Computed values

crystal & symmetry & case & method & result \\
\hline
Ba$_{2}$FIO & Cmme & - & r2SCAN+rVV10 & Ba 5p orbital occupancy per atom 5.9; occupied Ba 5p band centre relative to the VBM -10.70 eV; O 2p orbital occupancy per atom 5.5; occupied O 2p band centre relative to the VBM -0.36 eV; I 5p orbital occupancy per atom 5.7; occupied I 5p band centre relative to the VBM -1.75 eV \\
Ba10As4O3 & I4/mmm & - & r2SCAN+rVV10 & ε$_{2}$^inter(3 eV) 8.9; ε$_{2}$^inter(5 eV) 4.6 \\
Ca4Mn3O10 & Pbca & - & r2SCAN+U & shear modulus 94.3 GPa; elastic modulus (E) 239 GPa; lateral contraction ratio ν 0.27; ρ$_{calc}$ 4.37 g/cm3; bulk modulus 172 GPa; elastic anisotropy (universal index) 0.13 \\
C$_{26}$H$_{24}$Cl$_{2}$FeN$_{8}$O$_{10}$S$_{2}$ & P$\bar{1}$ & Fe-57 Moessbauer spectrometry & r2SCAN+rVV10 & Fe isomer shift δ (vs. α-Fe) 0.47 mm/s; quadrupole splitting (QS) at the Fe site 1.19 mm/s; V$_{zz}$(Fe) 7.02 ×10²¹ V/m²; (V$_{xx}$ − V$_{yy}$)/V$_{zz}$ at the Fe site 0.37 \\
Au$_{4}$Ga$_{3}$SiSr$_{2}$ & P$\bar{4}$m2 & - & r2SCAN meta-GGA & Fermi-level DOS projected onto Sr 4d orbitals (per eV per Sr atom) 0.43; Fermi-level DOS projected onto Au 5d orbitals (per eV per Au atom) 0.10; Fermi-level DOS projected onto Ga 4s orbitals (per eV per Ga atom) 0.069; Fermi-level DOS projected onto Ga 4p orbitals (per eV per Ga atom) 0.53; Fermi-level DOS projected onto Si 3p orbitals (per eV per Si atom) 0.32 \\
Co$_{10}$Ga$_{5}$Mn$_{4}$V & R$\bar{3}$m & - & r2SCAN meta-GGA & Fermi-level density of states 0.48 per eV per atom \\
C₇H₄AgBrO₃ & P2₁/c & - & r2SCAN+rVV10 & O 2p orbital occupancy per atom 4.7; occupied O 2p band centre relative to the VBM -4.48 eV; Br 4p orbital occupancy per atom 5.0; occupied Br 4p band centre relative to the VBM -2.94 eV \\
Ba2Ga(OH)7 & C2/c & - & r2SCAN meta-GGA & size of the Ga NMR quadrupolar coupling C$_{Q}$ 28.4 MHz; highest zero-field quadrupole resonance frequency of the Ga nuclei 15.8 MHz \\
PbC$_{2}$O$_{4}$·2H$_{2}$O & Pnma & - & r2SCAN+rVV10 & effective mass of electrons along the crystallographic a axis 5.8 m₀; effective electron mass in the c direction 12 m₀; m$_{e}$*[010] 17 m₀ \\
CrO$_{4}$W & Pc & - & r2SCAN+U & Cr spin moment magnitude (with SOC) 2.51 μ_B; W spin moment magnitude (with SOC) 0.42 μ_B; net spin moment with SOC 3.97 μB per formula unit \\
BrH$_{2}$RbS & Pmma & - & r2SCAN+rVV10 shifted to the HSE06 gap & threshold energy for direct absorption of 1 per micrometer 5.46 eV; computed absorption onset relative to the band gap 0.12 eV; threshold energy for direct absorption of 10 per micrometer 6.27 eV; optical absorption coefficient for vertical transitions at a wavelength of 589 nm 0.00 per μm; ideal solar cell efficiency for a 0.5 μm thick absorber with direct absorption only 0.0 % \\
C6H8N4O6S2 & C2/c & - & r2SCAN+rVV10 & energy offset between the first and second valence bands 0.00 eV \\
BCsNa$_{2}$O$_{3}$ & Pmmn & - & r2SCAN meta-GGA & Cs 5p orbital occupancy per atom 5.9; occupied Cs 5p band centre relative to the VBM -7.82 eV; B 2p orbital occupancy per atom 1.1; occupied B 2p band centre relative to the VBM -3.93 eV; O 2p orbital occupancy per atom 5.2; occupied O 2p band centre relative to the VBM -2.32 eV \\
La2AcPuO8 & P2/m & - & r2SCAN+U & μ$_{0M}$ 0.064 T \\
La2Ni3AgSn4 & P-4m2 & - & r2SCAN meta-GGA & La 5d orbital occupancy per atom 2.2; E$_{F}$-referenced center of mass of the occupied La 5d partial DOS -2.28 eV; La 4f orbital occupancy per atom 0.2; E$_{F}$-referenced center of mass of the occupied La 4f partial DOS -1.54 eV; Ni 3d orbital occupancy per atom 8.9; E$_{F}$-referenced center of mass of the occupied Ni 3d partial DOS -1.68 eV \\
AmBa$_{2}$O$_{6}$Ta & C2/m & - & r2SCAN meta-GGA & Am spin moment magnitude (with SOC) 5.17 μ_B; net spin moment with SOC 5.84 μB per formula unit \\
Ag$_{2}$CuF$_{6}$Pd & P2$_{1}$/c & - & r2SCAN shifted to the HSE06 gap & threshold energy for direct absorption of 1 per micrometer 3.48 eV; computed absorption onset relative to the band gap 0.07 eV; threshold energy for direct absorption of 10 per micrometer 3.60 eV; optical absorption coefficient for vertical transitions at a wavelength of 589 nm 0.00 per μm; ideal solar cell efficiency for a 0.5 μm thick absorber with direct absorption only 1.3 % \\
AgAlPd$_{2}$ & P4/mmm & - & r2SCAN meta-GGA & Pd 4d orbital occupancy per atom 9.4; E$_{F}$-referenced center of mass of the occupied Pd 4d partial DOS -3.39 eV; Ag 4d orbital occupancy per atom 9.9; E$_{F}$-referenced center of mass of the occupied Ag 4d partial DOS -4.45 eV; Al 3p orbital occupancy per atom 2.1; E$_{F}$-referenced center of mass of the occupied Al 3p partial DOS -4.29 eV \\
AlY$_{2}$Zn$_{3}$ & Cm & - & r2SCAN meta-GGA & mean atoms-in-molecules (AIM) basin volume for Y 16.8 Å³; mean atoms-in-molecules (AIM) basin volume for Zn 22.3 Å³; mean atoms-in-molecules (AIM) basin volume for Al 19.6 Å³ \\
AlSr$_{5}$Zn$_{4}$ & P4/mmm & - & r2SCAN meta-GGA & reflection dip wavelength λ$_{dip}$ 700 nm; dip reflectance 58 % \\
Ca$_{2}$Cu$_{15}$Ga$_{2}$ & R$\bar{3}$m & - & r2SCAN meta-GGA & ε$_{2}$^inter(0.5 eV) 165; ε$_{2}$^inter(0.75 eV) 73; ε$_{2}$^inter(1 eV) 42; ε$_{2}$^inter(1.25 eV) 26; ε$_{2}$^inter(1.5 eV) 15; ε$_{2}$^inter(2 eV) 11 \\
YZn11Ge & C2/m & - & r2SCAN meta-GGA & Fermi-level density of states 0.24 per eV per atom \\
Gd3YO6 & R-3 & - & r2SCAN meta-GGA & mean atoms-in-molecules (AIM) basin volume for Gd 15.5 Å³; mean atoms-in-molecules (AIM) basin volume for Y 12.3 Å³; mean atoms-in-molecules (AIM) basin volume for O 16.2 Å³ \\
TiNiGe2 & P4/nmm & - & r2SCAN meta-GGA & Ni–Ge nearest-neighbor distance 2.37 Å; nearest-neighbour Ge–Ge distance 2.60 Å; Ti–Ge nearest-neighbor distance 2.70 Å \\